First-principles data

We ran r2SCAN with HSE06 band edges on Si vacancy in SrSiO3 in P-1 (site 2i at 0.38 0.66 0.71) (remark: further charges may be stable) and found that its unpaired electrons (charge +2) is 2, its unpaired electrons (charge +1) is 1, its unpaired electrons (charge 0) is 2, its unpaired electrons (charge -1) is 1, its unpaired electrons (charge -2) is 0.00 and its unpaired electrons (charge -4) is 0.00.
We ran r2SCAN+rVV10 with HSE06 band edges on a N_Se center in tetragonal ordered Mg₀.₄Cd₀.₆Se in I-4m2, #119 (Wyckoff 4f, x = 0, y = 0.5, z = 0.65) (remark: further charges may be stable) and found that its unpaired electrons (charge 0) is 1 and its unpaired electrons (charge -1) is 0.00.
When a V_H center in monoclinic C₁₀H₁₄N₈O₄S₂ in P2₁/c, #14 (site multiplicity 4, Wyckoff letter e, coordinates 0.43 0.11 0.42) is calculated with r2SCAN+rVV10 with HSE06 band edges, the unpaired electrons (charge +1) is 0.00, the unpaired electrons (charge 0) is 1 and the unpaired electrons (charge -1) is 0.00.
When Cd vacancy in β-CdP2 in P43212 is calculated with r2SCAN with HSE06 band edges (remark: further charges may be stable), the unpaired electrons (charge +1) is 1, the unpaired electrons (charge -1) is 1 and the unpaired electrons (charge -2) is 0.00.
We ran r2SCAN with HSE06 band edges on a Gaᵢ center in cubic ordered Ga₀.₇₅Al₀.₂₅P in P-43m, #215 (remark: further charges may be stable) and found that its unpaired electrons (charge +3) is 0.00, its unpaired electrons (charge +2) is 1 and its unpaired electrons (charge +1) is 0.00.
When a Cl_O center in triclinic In₂O(PO₄) in P-1, #2 (on the 2i (0.26, 0.99, 0.04) site) is calculated with r2SCAN with HSE06 band edges (remark: further charges may be stable), the unpaired electrons (charge +1) is 0.00 and the unpaired electrons (charge 0) is 1.
When a Zr_Sc center in orthorhombic CaSc₂S₄ in Pnma, #62 (4c site (0.09, 0.25, 0.9)) is calculated with r2SCAN with HSE06 band edges, the unpaired electrons (charge +1) is 0.00 and the unpaired electrons (charge 0) is 1.
When a Zn_Cu center in monoclinic KCu₃Te₂ in C2/m, #12 (on the 4i (0.09, 0, 0.41) site) is calculated with r2SCAN with HSE06 band edges, the unpaired electrons (charge +1) is 0.00, the unpaired electrons (charge 0) is 1 and the unpaired electrons (charge -1) is 0.00.
We ran r2SCAN+rVV10 with HSE06 band edges on an In_Se center in orthorhombic SrIn₂Se₄ in Fddd, #70 (Wyck. 32h, x/a = 0.02, y/b = 0.25, z/c = 0.59) (remark: further charges may be stable) and found that its unpaired electrons (charge +3) is 0.00, its unpaired electrons (charge +1) is 0.00, its unpaired electrons (charge 0) is 1 and its unpaired electrons (charge -1) is 0.00.
We ran r2SCAN with HSE06 band edges on a F_O center in cubic Sr(NO₃)₂ in Pa-3, #205 and found that its unpaired electrons (charge +1) is 0.00, its unpaired electrons (charge 0) is 1 and its unpaired electrons (charge -1) is 0.00.
When a Li_Mg center in tetragonal K₂Mg₂AsP in P4mm, #99 is calculated with r2SCAN+rVV10 with HSE06 band edges (remark: further charges may be stable), the unpaired electrons (charge 0) is 1 and the unpaired electrons (charge -1) is 0.00.
When a V_Ca center in rhombohedral CaMgSe₂ in R-3m, #166 is calculated with r2SCAN with HSE06 band edges, the unpaired electrons (charge +2) is 0.00, the unpaired electrons (charge -1) is 1 and the unpaired electrons (charge -2) is 0.00.
When Cd on Sn's site in Cs2CdSn3Se8 in P212121 (site 4a at 0.23 0.43 0.98) is calculated with r2SCAN+rVV10 with HSE06 band edges (remark: further charges may be stable), the unpaired electrons (charge +2) is 0.00, the unpaired electrons (charge 0) is 0.00, the unpaired electrons (charge -1) is 1 and the unpaired electrons (charge -2) is 0.00.
We ran r2SCAN+rVV10 with HSE06 band edges on a V_In center in tetragonal Cu₂InAlTe₄ in I-42m, #121 (remark: further charges may be stable) and found that its unpaired electrons (charge 0) is 1, its unpaired electrons (charge -2) is 1 and its unpaired electrons (charge -3) is 0.00.
When a W_Y center in monoclinic YWN₃ in C2/c, #15 (site multiplicity 4, Wyckoff letter e, coordinates 0 0.09 0.25) is calculated with r2SCAN with HSE06 band edges, the unpaired electrons (charge +3) is 0.00, the unpaired electrons (charge +2) is 1, the unpaired electrons (charge +1) is 2, the unpaired electrons (charge 0) is 3 and the unpaired electrons (charge -1) is 2.
We ran r2SCAN with HSE06 band edges on a F_O center in monoclinic LaV₃O₉ in P2₁/m, #11 (Wyckoff 4f, x = 0.28, y = 0.11, z = 0.78) and found that its unpaired electrons (charge +1) is 0.00, its unpaired electrons (charge 0) is 1 and its unpaired electrons (charge -1) is 0.00.
When a V_Mg center in cubic ordered Mg₀.₇₅Hg₀.₂₅Te in P-43m, #215 is calculated with r2SCAN+rVV10 with HSE06 band edges (remark: further charges may be stable), the unpaired electrons (charge +2) is 0.00, the unpaired electrons (charge 0) is 0.00, the unpaired electrons (charge -1) is 1 and the unpaired electrons (charge -2) is 0.00.
We ran r2SCAN with HSE06 band edges on a vanadium-for-Ca substitution in tetragonal CaB₂C₂ in I4/mcm, #140 and found that its unpaired electrons (charge +1) is 2 and its unpaired electrons (charge 0) is 3.
We ran r2SCAN with HSE06 band edges on a N_O center in monoclinic LiPrO₂ in P2₁/c, #14 (site multiplicity 4, Wyckoff letter e, coordinates 0.41 0.24 0.98) and found that its unpaired electrons (charge +3) is 2, its unpaired electrons (charge +2) is 1, its unpaired electrons (charge 0) is 1 and its unpaired electrons (charge -1) is 0.00.
We ran r2SCAN with HSE06 band edges on interstitial O in brannerite-type MgV2O6 in C2/m and found that its unpaired electrons (charge +3) is 1, its unpaired electrons (charge +2) is 0.00, its unpaired electrons (charge +1) is 1, its unpaired electrons (charge 0) is 0.00 and its unpaired electrons (charge -2) is 0.00.
We ran r2SCAN with HSE06 band edges on a Taᵢ center in orthorhombic MgTa₂O₆ in Pbcn, #60 (remark: further charges may be stable) and found that its unpaired electrons (charge -3) is 2.
When a V_As center in orthorhombic MgSiAsP in I2₁2₁2₁, #24 is calculated with r2SCAN with HSE06 band edges, the unpaired electrons (charge +3) is 0.00, the unpaired electrons (charge +2) is 1, the unpaired electrons (charge +1) is 0.00, the unpaired electrons (charge 0) is 1 and the unpaired electrons (charge -1) is 0.00.
When a Cl_O center in monoclinic ZrO₂ (site multiplicity 4, Wyckoff letter e, coordinates 0.43 0.17 0.66) is calculated with r2SCAN with HSE06 band edges (remark: further charges may be stable), the unpaired electrons (charge +1) is 0.00 and the unpaired electrons (charge 0) is 1.
When Li on Sr's site in β-SrCN2 in R-3m is calculated with r2SCAN with HSE06 band edges (remark: further charges may be stable), the unpaired electrons (charge 0) is 1 and the unpaired electrons (charge -1) is 0.00.
We ran r2SCAN+rVV10 with HSE06 band edges on a Li_Sr center in orthorhombic Sr₃TeS₂ in Immm, #71 (Wyckoff site 2a, x = 0, y = 0, z = 0) (remark: further charges may be stable) and found that its unpaired electrons (charge 0) is 1 and its unpaired electrons (charge -1) is 0.00.
When Cl on O's site in Sm(IO3)3 in P21/c (site 4e at 0.36 0.66 0.05) is calculated with r2SCAN with HSE06 band edges, the unpaired electrons (charge +1) is 0.00, the unpaired electrons (charge 0) is 1 and the unpaired electrons (charge -1) is 0.00.
We ran r2SCAN with HSE06 band edges on a Coᵢ center in C-type Dy₂O₃ and found that its unpaired electrons (charge +4) is 1, its unpaired electrons (charge +3) is 0.00, its unpaired electrons (charge +2) is 3, its unpaired electrons (charge +1) is 2, its unpaired electrons (charge 0) is 1 and its unpaired electrons (charge -1) is 0.00.
When a V_Sc center in trigonal ScSiTe₃ in P-31m, #162 is calculated with r2SCAN+rVV10 with HSE06 band edges (remark: further charges may be stable), the unpaired electrons (charge +1) is 0.00, the unpaired electrons (charge 0) is 1, the unpaired electrons (charge -2) is 1 and the unpaired electrons (charge -3) is 0.00.
When a Taᵢ center in M'-YTaO₄ in P2/c, #13 is calculated with r2SCAN with HSE06 band edges, the unpaired electrons (charge -1) is 0.00.
We ran r2SCAN with HSE06 band edges on a Zn_Cu center in monoclinic Sr₉Cu₂Zn₄O₁₄ in C2/m, #12 and found that its unpaired electrons (charge +1) is 0.00, its unpaired electrons (charge 0) is 1 and its unpaired electrons (charge -1) is 0.00.
We ran r2SCAN with HSE06 band edges on a N_S center in marcasite FeS₂ in Pnnm, #58 and found that its unpaired electrons (charge 0) is 1 and its unpaired electrons (charge -1) is 0.00.
We ran r2SCAN with HSE06 band edges on a Cl_O center in orthorhombic Ca₃MgO₄ in Cmmm, #65 (Wyck. 4h, x/a = 0.26, y/b = 0, z/c = 0.5) (remark: further charges may be stable) and found that its unpaired electrons (charge +1) is 0.00 and its unpaired electrons (charge 0) is 1.